orthorhombic Co2CaO4 (Cmcm); r²SCAN+U; hole mass (along b) 2.2 m_e; hole mass (along c) 2.3 m_e; hole mass (along a) 2.8 m_e
triclinic CrPb2CsBr8 (P-1); r²SCAN+U+rVV10; hole mass (at 10° from [011]) 0.88 m_e; hole mass (at 11° from the normal to the bc plane) 5.0 m_e; hole mass (at 12° from [01−1]) 6.5 m_e
Sb2OF8 (C2/m); r²SCAN+rVV10; hole mass (along b) 1.8 m_e; hole mass (along a) 4.0 m_e
monoclinic CaB2F8 (C2/c); r2SCAN; hole mass (at 3° from c) 18 m_e; hole mass (along b) 42 m_e; hole mass (at 3° from the normal to the bc plane) 43 m_e
trigonal BiLaO2S (P3m1); r2SCAN; hole mass (in the ab plane) 2.5 m_e; hole mass (along c) 0.56 m_e
tetragonal BiEu2Rb2Sb (P4mm); r²SCAN+rVV10; hole mass (in the ab plane) 34 m_e
PmSmHo2N4 (P2/m); r2SCAN; hole mass (along b) 0.46 m_e; hole mass (at 3° from the normal to the bc plane) 0.49 m_e; hole mass (at 3° from c) 0.50 m_e
tetragonal SnMg4Ge (P4/mmm); r2SCAN; hole mass (in the ab plane) 0.29 m_e; hole mass (along c) 0.34 m_e
orthorhombic PbBaSi2O6 (Cmcm); r2SCAN; hole mass (along a) 1.4 m_e; hole mass (along c) 13 m_e; hole mass (along b) 36 m_e
monoclinic Mn2NaKF6 (Cm); r²SCAN+U; hole mass (at 12° from the normal to the bc plane) 8.7 m_e; hole mass (at 12° from c) 20 m_e; hole mass (along b) 29 m_e
triclinic Cr2Ti3SbP6O24 (P1); r²SCAN+U; hole mass (at 7° from [110]) 20 m_e
monoclinic AlGaHgSe2S2 (C2); r²SCAN+rVV10; hole mass (at 6° from c) 0.46 m_e; hole mass (along b) 0.93 m_e; hole mass (at 6° from the normal to the bc plane) 0.96 m_e
monoclinic PtAcKO3 (C2/m); r2SCAN; hole mass (along b) 0.93 m_e; hole mass (along c) 19 m_e
KCe2CuS4 (Cmcm); r2SCAN; hole mass (along b) 33 m_e
monoclinic TbSm2Cs3Te6 (C2/m); r²SCAN+rVV10; hole mass (along b) 0.38 m_e; hole mass (along a) 0.38 m_e; hole mass (normal to the ab plane) 2.6 m_e
monoclinic MnCd2S3 (Cm); r2SCAN; hole mass (along a) 1.7 m_e; hole mass (normal to the ab plane) 1.8 m_e; hole mass (along b) 9.7 m_e
PmDyO2Se (P21/m); r2SCAN; hole mass (along b) 0.35 m_e; hole mass (at 6° from [101]) 2.4 m_e; hole mass (at 4° from [10−1]) 12 m_e
orthorhombic ScSrRbF6 (Imma); r2SCAN; hole mass (along b) 2.3 m_e
rhombohedral OsCrSr2O6 (R-3); r²SCAN+U; hole mass (in the ab plane) 2.1 m_e; hole mass (along c) 2.2 m_e
Y6IrO12 (R-3); r2SCAN; hole mass (in the ab plane) 4.5 m_e; hole mass (along c) 6.5 m_e
triclinic IrLu6Br10 (P-1); r²SCAN+rVV10; hole mass (at 4° from [01−1]) 0.99 m_e; hole mass (at 12° from [1−1−1]) 1.8 m_e; hole mass (at 15° from the normal to the bc plane) 4.0 m_e
C8H4F3N (P21/c); r²SCAN+rVV10; hole mass (along a) 1.3 m_e; hole mass (along b) 18 m_e
BaNpNbO6 (P-31c); r2SCAN; hole mass (in the ab plane) 5.4 m_e
monoclinic SrGeVO5 (C2/c); r²SCAN+U; hole mass (at 4° from the normal to the bc plane) 3.1 m_e; hole mass (along b) 11 m_e; hole mass (at 4° from c) 13 m_e
monoclinic CoSr2PN (P21/m); r2SCAN; hole mass (along b) 1.4 m_e; hole mass (at 12° from c) 16 m_e; hole mass (at 12° from the normal to the bc plane) 34 m_e
Rb2SOF4 (Cmcm); r2SCAN; hole mass (along a) 5.7 m_e; hole mass (along c) 35 m_e
monoclinic RuLaO4F (C2/m); r2SCAN; hole mass (along b) 4.6 m_e; hole mass (along c) 5.1 m_e
triclinic BaAl2P4O14 (P-1); r2SCAN; hole mass (at 17° from [1−10]) 2.6 m_e; hole mass (at 5° from c) 5.4 m_e; hole mass (at 22° from the normal to the ac plane) 18 m_e
monoclinic PuNa2K3O6 (C2/m); r2SCAN; hole mass (at 2° from [101]) 4.7 m_e; hole mass (along b) 5.7 m_e; hole mass (at 5° from [10−1]) 12 m_e
monoclinic Ca2K2PoO6 (C2/m); r2SCAN; hole mass (along b) 2.9 m_e; hole mass (at 3° from a) 4.6 m_e; hole mass (at 3° from the normal to the ab plane) 11 m_e
C4H2N2NiO5S (P21); r²SCAN+rVV10; hole mass (along b) 24 m_e; hole mass (along a) 32 m_e
monoclinic MnCuRbCl5 (C2/c); r²SCAN+U+rVV10; hole mass (at 6° from [101]) 0.50 m_e; hole mass (at 3° from [10−1]) 0.95 m_e; hole mass (along b) 4.6 m_e